Computed values

compound, system, functional, remark, +2/0 trap level above the valence band edge of amorphous ZrO₂ [eV]
O vacancy near the amorphous ZrO₂/amorphous Al₂O₃ interface, "3.2 Å into the amorphous ZrO2 from interface 1, at a site bonded to 3 Zr", r2SCAN meta-GGA, one site in one model; the glass itself may hold the carrier; a lower structure may be missing; the same calculation in HSE06 missed its lab check, 3.66